First-principles data

The (001) surface of Rh3Ni2CuAl6 (space group C2/m) (18.7 Å film) was studied in r2SCAN+rVV10, where its workfunction equals 4.9 eV.

A substitutional Ag impurity at the Mg site in wurtzite-stannite MgCu₂SiS₄ (1-in-4 replacement) was studied in LDA (remark: doubtful: it includes the strain energy of another functional's geometry), where its substitutional energy equals 2.5 eV.

A substitutional Cd impurity at the Ga site (site 2 of 3) in monoclinic InGa₅PAs₅ (space group P2) (1-in-10 replacement) was studied in PET-OMat-S (machine-learned potential), where its substitutional energy equals 0.9 eV.

ZrSi2O6 (space group C2/c) was studied in r2SCAN+rVV10, where its ΔEf equals -3.3 eV atom⁻¹.

Within HSE06, a substitutional Mo impurity at the Al site in MoSi2-type Au₂Al (1-in-9 replacement) (remark: doubtful) is found to have a net spin magnetic moment per cell of 1.373 μB.

NbNiSn (space group P63/mmc) was studied in HISS, where its DOS within ~0.4 eV of EF equals 0.408 states/eV per atom.

Within PBEsol, orthorhombic YNbN₂O (space group Pmc2₁) is found to have a direction-averaged hole mass mh (harmonic mean) of 0.897 m₀, a Hill shear modulus of 67.35 GPa, a Young's modulus (Voigt–Reuss–Hill average) of 179.4 GPa, a Poisson's ratio (Voigt–Reuss–Hill average) of 0.332 and a longitudinal acoustic velocity (polycrystalline average) of 6.753 km s⁻¹.

Within GAM, orthorhombic ZnAlGaSe₄ (space group Imma) is found to have a ΔEf of -0.3 eV atom⁻¹.